DFT results

- fluorine substituting for oxygen in amorphous indium zinc oxide with In:Zn = 1:3, at an O site originally bonded to Zn at 1.93 Å, Zn at 2.02 Å, Zn at 2.03 Å, In at 2.11 Å: r²SCAN (remark: a learned potential made the glass; not checked against measurements; one site in one model) Fermi level, counted upwards from the conduction band minimum, at which the ion takes two electrons and parts into a neutral O vacancy and a distant ion (charge +1) 0.95 eV